monoclinic PdNb₂TeSe₅ (#8) by rev-vdW-DF2 (remark: doubtful: it includes the strain energy of another functional's geometry) -> excess enthalpy over a mechanical mixture of C2/m PdNb₂Se₆ and C2/m PdNb₂Te₆ -1.416 meV atom⁻¹